At the TASK level, a regular C-C bond with added H near the interface of SiO2 on the polar faces of 4H-SiC (model 4) (1.1 Å into the 4H-SiC from interface 1, the Si face, (0001), of 4H-SiC against SiO2) (remark: one site in one model; the passivant doesn't stay bonded at the defect; the defect moves or rebonds away from this site; the same calculation in HSE06 missed its lab check) shows a (+1/0) charge transition level above the VBM of 4H-SiC of 0.96 eV and a (0/-1) charge transition level above the VBM of 4H-SiC of 1.98 eV.